We ran HSE06 hybrid DFT on the (110) surface of Sc8FeCu2 in C2/m (8.9 Å film) and found that its theoretical Eg is 0.00 eV.
We ran r2SCAN meta-GGA on Au1 N1 Sr2 in P21/m and found that its ΔEf is -0.75 eV atom⁻¹.
When S7 Se1 W4 in Cm is calculated with r2SCAN+D3(BJ), the V/N is 18.3 Å^3/atom.
When C at the N position (site 1 of 3) in N6 Nb5 Zr1 in P-6m2 (substituted fraction x = 1/24) is calculated with r2SCAN meta-GGA, the unit cell dimension a is 3.004 angstrom, the unit cell dimension c is 16.70 angstrom, the average distance from the dopant site to its 6 nearest neighbors is 2.218 angstrom and the relative change in mean atomic volume is 0.237 %.
We ran PBEsol+D3(BJ) on BaBi2B2O7 in R32 and found that its ΔEf is -2.18 eV atom⁻¹.
We ran DFT (PBEsol) on the (010) surface of nickel arsenide sulfide (NiAsS) in Pca21 (d_slab = 5.6 Å) and found that its electronic density of states near the Fermi level (within about 0.2 eV) is 0.792 states/eV per atom.
When Al2 Ir1 Ti1(100) in I-4m2 (d_slab = 7.8 Å) is calculated with DFT (PBEsol), the work function φ is 4.35 eV.
When Mg2Pt5P2 in P4/mmm is calculated with PET-OMat-S (machine-learned potential), the ΔEf is -0.69 eV atom⁻¹.